AlZnNO (Pca2<sub>1</sub>), As<sub>N</sub> center, on 1 of 8 sublattice sites by LDA => calculated largest gap near E<sub>F</sub> 1.405 eV, calculated occupied-unoccupied gap 1.405 eV